First-principles data

Calculations on orthorhombic CuZnSn₄O₁₀ in Amm2 with PBEsol yield a mean atomic volume of 13 Å3/atom.